First-principles data

Pd5CdAs (space group P4/mmm, #123), keeping the Pd5InAs lattice by DFT-PBEsol -> phonon-limited in-plane resistivity ρab at room temperature 9.448 uOhm cm, c-axis electron-phonon resistivity at room temperature 7.796 uOhm cm, dimensionless electron–phonon coupling λel-ph 0.181, electron MFP at room temperature 17.60 nm
BaCu2Sn (space group R-3m, #166), keeping the BaAu2Sn lattice by DFT-r2SCAN -> phonon-limited in-plane resistivity ρab at room temperature 33.69 uOhm cm, c-axis electron-phonon resistivity at room temperature 166.8 uOhm cm, dimensionless electron–phonon coupling λel-ph 0.492, electron MFP at room temperature 6.035 nm
ScZrPSe (space group R3m, #160) by DFT-r2SCAN (remark: doubtful) -> phonon-limited in-plane resistivity ρab at room temperature 37.84 uOhm cm, c-axis electron-phonon resistivity at room temperature 114.4 uOhm cm, dimensionless electron–phonon coupling λel-ph 0.184, electron MFP at room temperature 9.738 nm
Ca2Pt3Zn (space group R-3m, #166) by DFT-r2SCAN -> phonon-limited in-plane resistivity ρab at room temperature 18.27 uOhm cm, c-axis electron-phonon resistivity at room temperature 10.54 uOhm cm, dimensionless electron–phonon coupling λel-ph 0.193, electron MFP at room temperature 14.44 nm
CaTiB4 (space group P6/mmm, #191) by DFT-r2SCAN -> phonon-limited in-plane resistivity ρab at room temperature 12.79 uOhm cm, c-axis electron-phonon resistivity at room temperature 22.03 uOhm cm, dimensionless electron–phonon coupling λel-ph 0.358, electron MFP at room temperature 10.52 nm
BaZnGe (space group P-6m2, #187) by DFT-PBEsol (remark: doubtful) -> phonon-limited in-plane resistivity ρab at room temperature 91.59 uOhm cm, c-axis electron-phonon resistivity at room temperature 505.2 uOhm cm, dimensionless electron–phonon coupling λel-ph 0.360, electron MFP at room temperature 16.66 nm
Zn2Al (space group P-3m1, #164) by DFT-r2SCAN -> phonon-limited in-plane resistivity ρab at room temperature 4.817 uOhm cm, c-axis electron-phonon resistivity at room temperature 7.884 uOhm cm, dimensionless electron–phonon coupling λel-ph 0.420, electron MFP at room temperature 15.45 nm
Ti2Ta2N3 (space group I4/mmm, #139) by DFT-r2SCAN -> phonon-limited in-plane resistivity ρab at room temperature 39.13 uOhm cm, c-axis electron-phonon resistivity at room temperature 50.41 uOhm cm, dimensionless electron–phonon coupling λel-ph 0.804, electron MFP at room temperature 3.054 nm
ZrRhPdAl (space group I-4m2) by DFT-r2SCAN (remark: doubtful) -> phonon-limited in-plane resistivity ρab at room temperature 66.82 uOhm cm, c-axis electron-phonon resistivity at room temperature 42.89 uOhm cm, dimensionless electron–phonon coupling λel-ph 0.219, electron MFP at room temperature 10.18 nm
TiNi2B2 (space group I4/mmm) by DFT-r2SCAN -> phonon-limited in-plane resistivity ρab at room temperature 22.11 uOhm cm, c-axis electron-phonon resistivity at room temperature 9.059 uOhm cm, dimensionless electron–phonon coupling λel-ph 0.376, electron MFP at room temperature 6.896 nm
HfCoP (space group P-62m, #189) by DFT-r2SCAN (remark: doubtful) -> phonon-limited in-plane resistivity ρab at room temperature 162.8 uOhm cm, c-axis electron-phonon resistivity at room temperature 159.7 uOhm cm, dimensionless electron–phonon coupling λel-ph 0.433, electron MFP at room temperature 2.092 nm
CaMgZn2Al2 (space group P-3m1, #164), keeping the BaMgZn2Al2 lattice by DFT-PBEsol -> phonon-limited in-plane resistivity ρab at room temperature 22.64 uOhm cm, c-axis electron-phonon resistivity at room temperature 35.37 uOhm cm, dimensionless electron–phonon coupling λel-ph 0.696, electron MFP at room temperature 5.627 nm
Nb3W3AlSn (space group R3, #146) by DFT-r2SCAN (remark: doubtful) -> phonon-limited in-plane resistivity ρab at room temperature 127.2 uOhm cm, c-axis electron-phonon resistivity at room temperature 122.8 uOhm cm, dimensionless electron–phonon coupling λel-ph 0.532, electron MFP at room temperature 3.211 nm
SrLuZn2Ga2 (space group P-3m1, #164) by DFT-r2SCAN -> phonon-limited in-plane resistivity ρab at room temperature 21.36 uOhm cm, c-axis electron-phonon resistivity at room temperature 49.28 uOhm cm, dimensionless electron–phonon coupling λel-ph 0.394, electron MFP at room temperature 8.065 nm
Pt3Cu (space group P63/mmc) by DFT-PBEsol -> phonon-limited in-plane resistivity ρab at room temperature 12.07 uOhm cm, c-axis electron-phonon resistivity at room temperature 11.41 uOhm cm, dimensionless electron–phonon coupling λel-ph 0.384, electron MFP at room temperature 6.361 nm
CaLu2Ru (space group P4/mmm) by DFT-r2SCAN -> phonon-limited in-plane resistivity ρab at room temperature 12.50 uOhm cm, c-axis electron-phonon resistivity at room temperature 7.730 uOhm cm, dimensionless electron–phonon coupling λel-ph 0.101, electron MFP at room temperature 23.00 nm